We ran B3LYP-D4/C-PCM on the first transition state in the aqueous cleavage of the Si-Si bond of SiH(GeH3)2-SiH3 (a cluster model of SiGe) by F⁻ (3 further explicit waters, etchant at 1 mol/L, associative path; at this point: Si-F forms) (remark: the vibrations don't confirm a saddle) and found that its Si-Si distance (bond to the leaving group) is 2.338 Å, its magnitude of the imaginary frequency is 24 cm-1, its Si-F distance (forming bond) is 2.030 Å and its angle between the forming bond and the bond to the leaving group is 89 degrees.
When the aqueous reaction H7FO12Si8 (SMILES F[Si]12O[SiH]3O[SiH]4O[SiH]5O[SiH](O3)O[SiH](O[SiH](O5)O[SiH](O4)O1)O2) + H2O → H9FO13Si8 (SMILES O[SiH]1O[SiH]2O[SiH]3O[SiH](O1)O[SiH]1O[SiH](O3)O[SiH](O2)O[Si](O)(F)O1) (pure water as a continuum only, non-dissociated solutes at 1 mol/L) is calculated with ωB97M-V/C-PCM//B3LYP-D4 (remark: checked against only a few measurements), the Gibbs energy of reaction at 25 °C is 18.5 kJ/mol.
When Sc-doped Σ9 (221)[1-10] symmetric tilt grain boundary of fcc Cu (area per solute atom of 0.77 nm²) is calculated with r²SCAN (remark: not checked against measurements), the free-surface segregation energy from a substitutional site in bulk Cu (negative if bound) (solute left where the cleavage finds it) is -0.46 eV.
We ran r²SCAN+rVV10 on the reaction S-S + HF → S-F + H-S of one molecule with one S-S bond in amorphous-phase GeS2 (at one 2.05 Å bond picked as typical, with the attacked S bonded to 1 S and 1 Ge, and the leaving S to 2 S at an angle of 107° to the bond, with the molecule beside it, before it reacts) (remark: a learned potential made the glass) and found that its distance from the attacked S to the leaving S is 2.05 Å, its distance from the attacked S to the molecule's F is 4.10 Å, its distance from the molecule's F to the transferred H is 0.95 Å and its distance from the leaving S to the transferred H is 5.20 Å.
When gaseous SnCl3(NiPr2)⁺ (doublet, cation of: trichloro(diisopropylamido)tin) is calculated with ωB97X-D3(BJ) (remark: the ion is at best metastable), the Hirshfeld charge on the Sn atom is 0.64 e, the Hirshfeld charge on each Cl atom is -0.08 e, the Hirshfeld charge on the diisopropylamido ligand is 0.59 e, the Hirshfeld spin population on the Sn atom is 0.02, the Hirshfeld spin population on each Cl atom is 0.01 and the Hirshfeld spin population on the diisopropylamido ligand is 0.97.
When the etch step CH2F2(g) → CH2F (on 1 O and 1 Zn) + F (on 1 Zn) (CH2F2 breaking its C-F bond) on pristine wurtzite ZnO(10-10) (periodic slab with a lateral area of 1.34 nm²) is calculated with transition-state theory on r²SCAN+rVV10 (remark: not checked against measurements), the log10 of the rate of crossing the barrier in s⁻¹ (from the gas at 1 Torr, per free site, 250 °C) is -5.9, the log10 of the rate of crossing the barrier in s⁻¹ (from the gas at 1 Torr, per free site, 600 °C) is -2.5, the log10 of the rate constant of crossing the barrier in s⁻¹ (from the adsorbed state, 25 °C) is -11.9, the log10 of the rate constant of crossing the barrier in s⁻¹ (from the adsorbed state, 250 °C) is -1.3 and the log10 of the rate constant of crossing the barrier in s⁻¹ (from the adsorbed state, 600 °C) is 4.4.
We ran r²SCAN on interstitial-type H defect near the boundary of non-crystalline Al2O3 on non-crystalline InGaZn4O7 (within amorphous Al2O3, 1.5 Å off interface 2, attached to 1 O in charge state q = +1, to 2 Al in charge state q = -1, electron chemical potential at the VBM of a-InGaZn4O7, H2 molecules as reference) (remark: one site in one model; not checked against measurements) and found that its formation energy (charge 0) is 2.20 eV and its formation energy (charge -1) is 2.87 eV.
When the oxidative attack of Br2 on the Ga–P bond of the Ga(OH)2(H2O)–PH2 cluster model of GaP in water (extra explicit H2O: 3, etchant: 1 mol/L, reaction type: multistep oxidation) is calculated with r²SCAN-D4/SMD//B3LYP-D4 (remark: this method missed its lab check; in ωB97M-V/SMD it lies below a neighboring minimum, so is no barrier from that side; the vibrations don't confirm a saddle; includes the metal's uptake of water; the metal may hold too few waters), the Gibbs energy of the third transition state relative to the separated reactants (Ga-Br forms and P-Br breaks, 25 °C) is -171.3 kJ/mol.